First-principles data

At the DFT-PBEsol level, ordered AlTe0.25Se0.25S0.5 (space group Pm) shows a density of 3.041 g/cm³, a mean distance to the nearest neighbour of 2.363 Å, a lattice constant a of 5.765 Å, a lattice constant b of 3.789 Å, a lattice constant c of 9.466 Å and a β of the conventional cell of 91.04 °.

According to DFT-PBEsol, Ba2RuTaO6 (space group P4/mmm) has a density of 8.275 g/cm³, a mean distance to the nearest neighbour of 2.144 Å, a lattice constant a of 4.041 Å, a lattice constant c of 8.019 Å and a mean distance from the Ru site to its 6 nearest neighbours of 2.031 Å.

According to PBE+D3(BJ), ordered InTe0.5Se0.5 (space group R3m) (remark: doubtful) has a density of 5.679 g/cm³.

According to DFT-PBEsol, Mg2BeZn3Te6 (space group P3m1) has a density of 4.919 g/cm³, a mean distance to the nearest neighbour of 2.606 Å, a lattice constant a of 4.305 Å, a lattice constant c of 21.44 Å and a mean distance from the Be site to its 4 nearest neighbours of 2.543 Å.

According to DFT-PBE, CoNi3Ge4 (space group R3) has a density of 8.381 g/cm³, a mean distance to the nearest neighbour of 2.435 Å, a lattice constant a of 6.655 Å, a lattice constant c of 8.144 Å and a mean distance from the Ge site to its 13 nearest neighbours of 2.704 Å.

Experimentally, LaCo5 (P6/mmm) has a density of 7.983 g/cm³ (CaCu5 type, X-ray density) and a = 5.105, c = 3.996 Å (CaCu5 type). At the DFT-PBEsol level, CaCu5-type LaCo5 (space group P6/mmm) shows a density of 8.704 g/cm³, a mean distance to the nearest neighbour of 2.496 Å, a lattice constant a of 4.932 Å, a lattice constant c of 3.927 Å and a mean distance from the Co site to its first shell of neighbours of 2.439 Å.

At the DFT-PBEsol level, TaSiC2 (space group Pmm2) shows a density of 8.450 g/cm³, a mean distance to the nearest neighbour of 1.815 Å, a lattice constant a of 2.585 Å, a lattice constant b of 2.875 Å, a lattice constant c of 6.163 Å and a mean distance from the Ta site to its 2 nearest neighbours of 2.297 Å.

According to DFT-PBE, GeZr2O6 (space group P-3m1) has a density of 6.092 g/cm³, a mean distance to the nearest neighbour of 2.123 Å, a lattice constant a of 3.569 Å, a lattice constant c of 8.674 Å and a mean distance from the Ge site to its 8 nearest neighbours of 2.118 Å.

According to DFT-PBEsol, Tl3NbSe4 (space group I-43m) has a density of 7.182 g/cm³, a mean distance to the nearest neighbour of 2.694 Å, a lattice constant a of 7.789 Å and a mean distance from the Nb site to its 4 nearest neighbours of 2.400 Å.

At the DFT-PBE level, Ti5SnAs6 (space group C2/m) shows a density of 5.978 g/cm³, a mean distance to the nearest neighbour of 2.606 Å, a lattice constant a of 19.42 Å, a lattice constant b of 3.686 Å, a lattice constant c of 6.667 Å and a β of the conventional cell of 109.9 °.

According to DFT-PBE, YIn2GaO6 (space group R3) has a density of 6.274 g/cm³, a mean distance to the nearest neighbour of 2.088 Å, a lattice constant a of 5.498 Å, a lattice constant c of 14.69 Å and a mean distance from the Y site to its 6 nearest neighbours of 2.288 Å.

According to DFT-PBE, HfSi5C4Ge2 (space group Pmm2) has a density of 4.868 g/cm³, a mean distance to the nearest neighbour of 2.060 Å, a lattice constant a of 3.389 Å, a lattice constant b of 3.401 Å, a lattice constant c of 15.16 Å and a mean distance from the Hf site to its 4 nearest neighbours of 2.172 Å.

According to DFT-PBE, Ru2NbN2 (space group R3m) (remark: doubtful: the cell's symmetry or starting geometry may have kept it from a lower structure) has a density of 8.967 g/cm³, a mean distance to the nearest neighbour of 2.056 Å, a lattice constant a of 3.239 Å, a lattice constant c of 19.76 Å and a mean distance from the Ru site to its first shell of neighbours of 2.204 Å.

At the DFT-PBE level, Sr2HfTaO6 (space group C2/m) shows a density of 7.667 g/cm³, a mean distance to the nearest neighbour of 2.154 Å, a lattice constant a of 9.994 Å, a lattice constant b of 5.780 Å, a lattice constant c of 5.803 Å and a β of the conventional cell of 125.4 °.

According to DFT-PBEsol, ordered Sn0.5Si0.5O2 (space group P-421m) has a density of 5.888 g/cm³, a mean distance to the nearest neighbour of 1.835 Å, a lattice constant a of 4.474 Å, a lattice constant c of 5.940 Å and a mean distance from the Sn site to its 6 nearest neighbours of 2.043 Å.

When ZrSiO4 (metamict zircon) is measured, the density is 4.531 g/cm³ (298 K, metamict, bulk density). At the DFT-PBEsol level, ZrSiO4 (space group P-421m) shows a density of 4.989 g/cm³, a mean distance to the nearest neighbour of 1.835 Å, a lattice constant a of 4.501 Å, a lattice constant c of 6.022 Å and a mean distance from the Zr site to its 6 nearest neighbours of 2.078 Å.

At the DFT (r2SCAN) level, Nb3AsP2 (space group Fdd2) shows a density of 6.983 g/cm³, a mean distance to the nearest neighbour of 2.553 Å, a lattice constant a of 4.775 Å, a lattice constant b of 14.32 Å and a lattice constant c of 11.56 Å.

At the DFT-PBEsol level, ordered Hf0.25Zr0.75S2 (space group I-42m) shows a density of 4.885 g/cm³, a mean distance to the nearest neighbour of 2.502 Å, a lattice constant a of 6.171 Å, a lattice constant c of 12.65 Å and a mean distance from the S site to its 2 nearest neighbours of 2.533 Å.

At the DFT-PBE level, In3Ag5O4 (space group C2/m) shows a density of 6.428 g/cm³, a mean distance to the nearest neighbour of 2.155 Å, a lattice constant a of 11.46 Å, a lattice constant b of 6.397 Å, a lattice constant c of 8.066 Å and a β of the conventional cell of 124.1 °.

According to DFT-PBEsol, SnIn (space group Fd-3m) has a density of 7.529 g/cm³, a mean distance to the nearest neighbour of 3.315 Å and a lattice constant a of 9.375 Å.

According to DFT-PBEsol, Li2LaBiS4 (space group C2/m) has a density of 4.733 g/cm³, a mean distance to the nearest neighbour of 2.683 Å, a lattice constant a of 12.48 Å, a lattice constant b of 4.011 Å, a lattice constant c of 6.986 Å and a β of the conventional cell of 100.4 °.

According to PBE+D3(BJ), ordered In0.5Ga0.5S (space group P63mc) has a density of 4.338 g/cm³, a mean distance to the nearest neighbour of 2.441 Å, a lattice constant a of 3.722 Å, a lattice constant c of 15.87 Å and a mean distance from the S site to its 3 nearest neighbours of 2.441 Å.

At the DFT-PBEsol level, ordered Sn1.5Ge0.5C (space group I-4m2) shows a density of 6.409 g/cm³, a mean distance to the nearest neighbour of 2.289 Å, a lattice constant a of 3.800 Å, a lattice constant c of 16.25 Å and a mean distance from the Sn site to its first shell of neighbours of 2.241 Å.

At the DFT-PBEsol level, MnZn4 (space group Im-3m) (uniaxially strained by +2% along [001]) (remark: not the ground state) shows a density of 5.838 g/cm³, a mean distance to the nearest neighbour of 2.445 Å, a shortest distance from Zn to its first shell of neighbours of 2.445 Å, a longest distance from Zn to its first shell of neighbours of 2.445 Å and a mean transverse strain of -0.968 %.